Simulation summary

crystal  space group  case  theory  remark  result
interstitial Zn in amorphous W$_{2}$N  -  initially placed in the largest voids and relaxed, averaged over sites  DFT-r2SCAN  a learned potential made the glass  net Bader charge on Zn in the relaxed resting position 0.19 e; Bader volume of Zn at rest 12.5 Å^3; magnetic moment of Zn at rest 0.0 Bohr magnetons; shortest Zn–X distance (X = any atom), relaxed geometry 2.08 Å
glassy Ga$_{2}$O$_{3}$  -  Ga atom (bonded to 4 O; 3.64 Å from the defect) at an O vacancy holding two H (charge 0; as two H on metals; the missing O was bonded to 4 Ga; nearest metals Ga at 1.8 Å, Ga at 2.1 Å, Ga at 2.2 Å, Ga at 2.3 Å and Ga at 3.2 Å)  DFT-r2SCAN  such values missed their lab check; a learned potential made the glass  ⁷¹Ga quadrupole coupling constant (C_Q) -18.3 MHz; η$_{Q}$ 0.16
chlorine-on-oxygen substitutional defect in amorphous indium-gallium-zinc oxide (In:Ga:Zn molar ratio of 1:2:1)  -  site-averaged, E$_{F}$ at the CBM, relative to ½Cl$_{2}$ and ½O$_{2}$  DFT-HSE06  a learned potential made the glass; not checked against measurements; some of its traps are shallow in r2SCAN, and may ionise in a larger cell  formation energy in charge state -1 2.95 eV
gas-phase reaction SiCl2(OiPr)2 → SiCl2(OiPr) + OiPr  -  -  ωB97M-V//PBE0-D3(BJ)  not checked against measurements  BDE_298 511.6 kJ/mol; Gibbs free energy of reaction at 298 K and 1 bar 449 kJ/mol; Gibbs free energy of reaction at 500 K and 1 bar 403 kJ/mol; Gibbs free energy of reaction at 700 K and 1 bar 358 kJ/mol
sixfold-coordinated site on GaF$_{3}$(01$\bar{1}$2)  -  reaction Ga* + 3 F* + 2 Al(CH3)3(g) → Ga vacancy + GaF(CH3)2(g) + 2 AlF(CH3)2(g) at a top Ga atom (originally bonded to 6 F), lateral cell area of 2.01 nm²  RPBE//r²SCAN+rVV10  r2SCAN+rVV10 missed its lab check on which materials etch  overall ΔE per removed atom -0.55 eV
O vacancy with added S near the amorphous Al$_{2}$O$_{3}$/amorphous InGa$_{3}$Zn$_{2}$O$_{8}$ interface  -  0.7 angstroms inside the Al$_{2}$O$_{3}$ (amorphous) from interface 1  HISS  one site in one model; a lower structure may be missing; includes a wider rearrangement of the stack; an unsure charge correction; its depth differs with its charge; not checked against measurements  binding energy of S relative to a free S atom (positive if bound), charge state +2 before and after binding 3.05 eV; E$_{b}$(S) at E$_{F}$ = midgap of a-InGa$_{3}$Zn$_{2}$O$_{8}$ (vs. free S atom, E$_{b}$ > 0 means bound) 3.05 eV
interstitial O in amorphous In-Zn oxide (In:Zn = 1:3)  -  at a site where it rests at charge 0 as a peroxide ion, with O bonded to Zn at 1.94 Å, Zn at 2.08 Å, Zn at 2.15 Å, and O bonded to Zn at 1.99 Å, Zn at 2.14 Å, Zn at 2.29 Å, Fermi level at the conduction band minimum, against ½O2  DD-PBE0  a learned potential made the glass; not checked against measurements, and a related check on crystals missed; one site in one model  formation energy in charge state 0 0.80 eV
otherwise H-covered Si(110)  -  band of the antisymmetric N-H stretch of NH2 bonded to Si (one mode per cell) at the reacting site after the step NH3(g) → NH2* + H* (at two bonded surface atoms (bare Si and bare Si)), 1.3 nm² cell  rev-vdW-DF2  the product may have lower forms  harmonic vibrational frequency 3477 cm⁻¹
glassy InGaZnO$_{4}$  -  Ga atom (neighbours O at 1.82, 1.84, 1.86 and 1.92 Å; nearest metal Ga at 2.82 Å), non-defective cell, melt-quench realization 3  HSE06 ΔSCF on r²SCAN geometries  not checked against measurements; a learned potential made the glass  ΔBE(Ga 2p) relative to the Ga mean in the defect-free film -0.27 eV
hexagonal KAu$_{5}$ intermetallic  P6/mmm, No. 191  r2SCAN-relaxed structure  LAK  -  ballistic conductance per unit area across the (0001) plane 0.524 ×10¹⁵ S/m²; ballistic conductance per unit area across the (10$\bar{1}$0) plane 0.377 ×10¹⁵ S/m²; ballistic conductance per unit area across the (11$\bar{2}$0) plane 0.384 ×10¹⁵ S/m²; ballistic conductance per unit area across the (10$\bar{1}$1) plane 0.495 ×10¹⁵ S/m²
shorted MIM capacitor with a wurtzite Al$_{0.67}$Sc$_{0.33}$N(0001) dielectric and Al(111) electrodes  -  8 cation planes thick, ordered alloy with zigzag chains of the rarer cation, fcc Al strained to fit the film, abrupt single-domain model, with 1/3 F added for each outermost cation at its top interface, at the top electrode  RPBE on r²SCAN+rVV10 geometries  the same calculation in r2SCAN+rVV10 missed its lab check; an electrode reconstructed; includes any change in the interface's bonding  n-type SBH difference between polarization states (away from minus toward the electrode) 0.94 eV
a-SiO$_{2}$ slab with 4.1 surface OH per nm²  -  reaction O-H* + MoO2Br2 → O-MoO2Br* + HBr at a full inhibitor layer of acetic acid (bound by AcOH + OH* → C2H3O2* + H2O; 3.4 per nm²), less one molecule per cell,, surface cell area 1.45 nm², p = 10 Pa  transition-state theory on r²SCAN+rVV10  not checked against measurements; one patch of a glass that a learned potential made; the slab has a lower form; with estimated vibrations  log10 of the first-order rate constant for desorption of the gaseous product in s⁻¹ at 400 °C 12.5; log10 of the fraction of impinging molecules that react at 400 °C -5.0
gas-phase dissociation Sn(O)Me⁺ (rearranged) → SnO⁺ + CH3  -  -  ωB97M-V//ωB97X-D3(BJ)  not checked against measurements  0 K dissociation energy 4.81 eV
thermal ALD cycle RhF$_{6}$ / purge / H$_{2}$ / purge for Rh on Rh(111)  -  doses: 10 Pa for 2 s then 100 Pa for 10 s, with 5 s purges  a mean-field microkinetic model on rev-vdW-DF2 (worse than guessing on published processes)  this model missed its lab check; saturation is unsure, as dense layers rebuild the surface; the precursor may go on decomposing, so the real window may end far lower; the film may be impure; by-products leave only because the model's crowding weakens their binding; the window has gaps  lower bound of the atomic layer deposition temperature window, scanned over 50–400 °C 50 °C; high-temperature end of the ALD window for a scan from 50 to 400 °C 400 °C
In$_{2}$O$_{3}$(111) (bixbyite, hydroxylated, bridging OH: 3.4 nm⁻²)  -  surface In atom (bonded to 5 O, and to O of the adsorbate; 1.7 Å below the adsorbate-free surface's top heavy atom; one of 2 alike) beside the adsorbed product of the step O-H* + MoO2Cl2 → O-MoO2Cl* + HCl, adsorbed at an areal density of 0.56/nm²  HSE06 ΔSCF on r²SCAN+rVV10 geometries  its lab check passed, but had no case like this; its calibration, in a metal, may not carry over; the product may have lower forms  binding energy E$_{b}$ of the indium 3d5/2 level with respect to the vacuum level of the surface without adsorbates (calibrated to one measured line) 448.59 eV
wurtzite GaN with Y on 8.33% of the cation sites  -  (0001) film at -3% biaxial strain, one quasi-random Ga44Y4N48 cell  DFT-r2SCAN  not checked against measurements  thickness-mode electromechanical coupling coefficient kt² 0.8 %
clean Ru(0001)  -  ordered monolayer of the phosphonic acid C4H11O3P (R-PO(OH)2 → RPO3* + H2, R = butyl), coverage 3.97 molecules nm⁻², 1 per surface cell  rev-vdW-DF2  not checked against measurements  grafting energy per molecule from the vapour onto the ungrafted surface (favourable when negative) -2.23 eV; reaction energy per unit area relative to the uncoated surface and gas-phase molecules (negative = favorable) -8.8 eV/nm²; substrate work function before coating 5.35 eV
the Σ11 (441)/(-2-25)[1-10] asymmetric tilt grain boundary in fcc Au  -  -  DFT-PBEsol  not checked against measurements; a lower structure may exist; the work of separation may be too high; may not be converged; may depend on the cell's size  work of separation 1.93 J m-2
amorphous In-Ga oxide (In:Ga = 1:5)  -  O atom (bonded to 3 Ga; 2.72 Å from the defect) at an O vacancy (charge +2; the missing O was bonded to 4 Ga; nearest metals Ga at 2.2 Å, Ga at 2.2 Å, Ga at 2.5 Å, Ga at 2.7 Å and Ga at 3.5 Å)  HSE06 on r²SCAN geometries  such values missed their lab check; a learned potential made the glass  ¹⁷O QCC (C_Q) 6.01 MHz
a-In-Zn-O (cation ratio In:Zn = 1:2)  -  H atom (neighbours Zn at 1.62 Å (which has 3 O), Zn at 1.64 Å (3 O); nearest O at 2.60 and 2.81 Å) at an O vacancy holding one H (charge 0; as H on metal; the missing O was bonded to 3 Zn; nearest metals Zn at 1.6 Å, Zn at 1.7 Å, Zn at 2.8 Å, Zn at 3.1 Å and In at 3.2 Å)  LAK on r²SCAN geometries  a learned potential made the glass; this form is never the stable one in HSE06  s-like net spin within the atom's PAW radius 0.002 electrons
the aqueous cleavage of the Si-O bond of SiF3-OSiH3 (a cluster model of SiO2) by HF with acetic acid  -  3 further explicit waters, etchant at 1 mol/L, its parts already together, associative path  LC-ωPBE-D3(BJ)/SMD//B3LYP-D4  this method missed its lab check  maximum Gibbs energy rise from the reactants or any minimum to a later transition state at 25 °C 30.2 kJ/mol; base-10 logarithm of the per-bond Eyring rate in s⁻¹ at 25 °C and a pre-associated etchant concentration of 1 mol L⁻¹ 7.5
a-Al$_{2}$O$_{3}$ slab with 7.2 surface OH per nm²  -  reaction O-H* + MoO2Cl2 → O-MoO2Cl* + HCl at a full inhibitor layer of CF3C2H4SH (bound by CF3C2H4SH + OH* → C3H4SF3* + H2O; 2.7 per nm²), less one molecule per cell,, surface cell area 1.11 nm², p = 10 Pa  transition-state theory on r²SCAN+rVV10  not checked against measurements; from a constrained structure, not a true saddle; one patch of a glass that a learned potential made; the slab has a lower form; with estimated vibrations  log10 of the prefactor of the reaction from the adsorbed state in s⁻¹ at 400 °C 13.2; log10 of the surface reaction rate constant relative to the adsorbed state, k in s⁻¹, T = 400 °C 4.2
an isolated pair of neutral Ba and Hf atoms  -  lowest electronic state found, relative to the separate atoms  scalar-relativistic MP2  not checked against measurements; lacks spin-orbit coupling, which matters here  interaction potential at an internuclear distance of 1.1 Å 201.5 eV; interaction potential at an internuclear distance of 1.2 Å 134.2 eV; interaction potential at an internuclear distance of 1.3 Å 90.33 eV; interaction potential at an internuclear distance of 1.4 Å 60.66 eV; interaction potential at an internuclear distance of 1.5 Å 40.77 eV; interaction potential at an internuclear distance of 1.6 Å 27.42 eV
3C-SiC  F$\bar{4}$3m, No. 216  Cd replacing C (Cd$_{\mathrm{C}}$)  r²SCAN with HSE06 band edges  a further charge may be stable  highest stable charge q 4 e; lowest stable charge state 0.00 e
gallium nitride GaN  -  Pb replacing Ga (Pb$_{\mathrm{Ga}}$), charge state +1  DFT-PBEsol  from a small supercell, whose images affect the defect strongly  Pb–N distance to the 3 nearest N neighbors 2.12 Å; radial force constant k$_{r}$ between Pb and each of its 3 nearest N neighbours 11.2 eV/Å²; Pb–N distance (4th nearest N atom) 2.14 Å; spring constant along the line from lead to the 4th closest nitrogen atom 10.2 eV/Å²
orthorhombic Si$_{2}$N$_{2}$O  Cmc2$_{1}$, No. 36  C–H complex (C$_{\mathrm{N}}$–H$_{\mathrm{i}}$), charge 0, atom: C with 1 H at 1.11 Å and 3 Si at 1.82 to 1.83 Å, part of the defect  PBEsol ΔSCF on r²SCAN geometries  such values missed their lab check  C 1s core-level binding energy shift relative to substitutional C on the N site in charge state -1 2.71 eV
amorphous In-Ga-Zn oxide (In:Ga:Zn = 1:3:6)  -  O atom (neighbours Zn at 1.91 Å (which has 3 O), Zn at 1.93 Å (4 O), Zn at 2.00 Å (4 O), Zn at 2.01 Å (3 O); 3.84 Å from the defect) at an O vacancy holding one H (charge 0; as H on metal; the missing O was bonded to 1 Ga and 3 Zn; nearest metals Zn at 1.8 Å, Ga at 1.9 Å, Zn at 2.2 Å, Zn at 2.7 Å and Zn at 3.5 Å)  DFT-r2SCAN  a learned potential made the glass; it may ionize in a larger cell; this form is never the stable one in HSE06  s-like net spin within the atom's PAW radius 0.010 electrons; on-site p spin magnetisation within the PAW radius 0.063 electrons
amorphous Si4O5N2  -  reaction Si-N + HF → Si-F + H-N of one molecule with one Si-N bond, at one 1.73 Å bond picked as typical, with the attacked Si bonded to 2 O and 2 N, and the leaving N to 3 Si at angles of 131° and 131° to the bond  PBE0-D3(BJ) on r²SCAN+rVV10 geometries  not checked against measurements; a learned potential made the glass  reactant complex energy with respect to the isolated molecule and the empty glass -0.43 eV
rutile TiO2 with 1 Nd for Ti and 1 F for O in 8 formula units  -  lowest arrangement found, stress-free, space group P1  DD-PBE0 on r²SCAN+rVV10 geometries  not checked against measurements; the rutile cell is partly reconstructed; 4f levels left out  theoretical band gap E$_{g}$ 4.21 eV
bare, unpassivated (110) NiAl  -  surface Al atom (bonded to 6 Ni and 2 Al, and to N of the adsorbate; 0.4 Å above the adsorbate-free surface's top heavy atom; one of 2 alike) beside intact adsorbed Ti(NMe2)4, adsorbed at an areal density of 1.08/nm²  RPBE ΔSCF on r²SCAN+rVV10 geometries  its lab check passed, but had no case like this  E$_{B}$(Al 2p3/2) − E$_{B}$(substrate Al 2p3/2) 0.19 eV
bare Ir(111)  -  Cl atom (in BCl2; bonded to B) of the adsorbed product of the step BCl3 → BCl2* + Cl*, coverage 0.98 per nm²  PBEsol ΔSCF on r²SCAN+rVV10 geometries  not checked against measurements; the product may have lower forms  Cl 2p3/2 core-level shift (CLS) from Cl bound to B in gas-phase BCl$_{3}$ after conversion to the vacuum scale by adding the adsorbate-free surface's work function -2.84 eV
GaAs(110), with one OH on each top Ga and one H on each top As  -  etch step *Ga + *OH + HF(g) → *Ga-F + H2O(g) (HF turning OH into H2O), lateral cell area of 1.35 nm²  HSE06-D3(BJ)//r²SCAN+rVV10  not checked against measurements; the surface is metastable, as it has a lower form  energy barrier from the adsorbed state 0.41 eV; TS energy relative to separated reactants -0.44 eV; energy barrier of the back reaction from the adsorbed products 0.38 eV; effective barrier including desorption, defined as the largest rise from any state to a later state 0.50 eV